Calculated properties

| Formula | Symmetry | Case | Method | Result |
|---|---|---|---|---|
| moly disulfide | - | recoil event initiated on the molybdenum sublattice, 2H stacking, PKA with 6 bonded S, 150-atom cell, 0 K, lattice from r2SCAN+rVV10, launched along [-1 0.73 0.27 -0.02] (55° from a bonded neighbour), path 0.8 Å from the Mo atom 3.1 Å in front | r²SCAN molecular dynamics | maximum kinetic energy of any atom other than the PKA at a recoil energy of 6.91 eV 0.5 eV; maximum kinetic energy of any atom other than the PKA at a recoil energy of 11.9 eV 1.9 eV; maximum kinetic energy of any atom other than the PKA at a recoil energy of 14.3 eV 2.3 eV; maximum kinetic energy of any atom other than the PKA at a recoil energy of 17.2 eV 3.5 eV; maximum kinetic energy of any atom other than the PKA at a recoil energy of 20.6 eV 5.0 eV; maximum kinetic energy of any atom other than the PKA at a recoil energy of 24.8 eV 6.7 eV |
| silicon(IV) oxide | - | recoil event initiated on the oxygen sublattice, α-quartz structure, PKA coordinated by 2 Si, 180-atom supercell, T = 0 K, recoil direction ~3° from [10-10] and 28° from the direction to a bonded neighbor, impact parameter 0.8 Å to the Si atom 1.4 Å ahead | r²SCAN molecular dynamics | maximum kinetic energy of any atom other than the PKA at a recoil energy of 32.6 eV 9.7 eV; maximum kinetic energy of any atom other than the PKA at a recoil energy of 35.7 eV 10.5 eV; maximum kinetic energy of any atom other than the PKA at a recoil energy of 39.1 eV 11.2 eV; maximum kinetic energy of any atom other than the PKA at a recoil energy of 42.8 eV 12.1 eV |
| gallium monophosphide | F-43m, no. 216 | recoil event initiated on the phosphorus sublattice, PKA coordinated by 4 Ga, 144-atom supercell, 0 K, recoil direction [-0.2 -1 -0.57], 29° from the direction to a bonded neighbor, impact parameter 1.1 Å with the Ga atom 2.1 Å ahead | r²SCAN molecular dynamics | maximum kinetic energy of any atom other than the PKA at a recoil energy of 29.7 eV 6.9 eV; maximum kinetic energy of any atom other than the PKA at a recoil energy of 35.7 eV 11.0 eV; maximum kinetic energy of any atom other than the PKA at a recoil energy of 39.1 eV 13.8 eV; maximum kinetic energy of any atom other than the PKA at a recoil energy of 42.8 eV 16.8 eV |
| AlF3 | - | recoiling F atom, α-AlF3 structure, bonded to 2 Al, 176-atom cell at 0 K, kicked along [0.76 0.24 -1 0.91], 28° from pointing at a bonded neighbour, on a line that passes 0.7 Å from the F atom 5.0 Å ahead | r²SCAN molecular dynamics | maximum kinetic energy of any atom other than the PKA at a recoil energy of 11.9 eV 3.2 eV; maximum kinetic energy of any atom other than the PKA at a recoil energy of 14.3 eV 3.9 eV; maximum kinetic energy of any atom other than the PKA at a recoil energy of 17.2 eV 4.5 eV; maximum kinetic energy of any atom other than the PKA at a recoil energy of 20.6 eV 5.4 eV; maximum kinetic energy of any atom other than the PKA at a recoil energy of 24.8 eV 6.4 eV; maximum kinetic energy of any atom other than the PKA at a recoil energy of 29.7 eV 7.4 eV |